First-principles data

[r²SCAN with semicore states] a-InGaZnO4, O atom (bonded to 1 In, 1 Ga and 1 Zn at 1.81 to 2.13 Å), pristine, quenched model 4 (remark: such values missed their lab check; a learned potential made the glass): electric quadrupole coupling constant C_Q of the O-17 nucleus = 4.01 MHz